{"compound": "Ag solute at the Σ7(321)[-111] STGB of fcc Rh", "system": "solute swapped for a Rh atom 1.4 Å from the plane of the boundary, one per 0.81 nm² of boundary area", "method": "r2SCAN", "remark": "this method missed its lab check", "E_seg relative to a substitutional site in bulk Rh (negative if bound) [eV]": -0.30}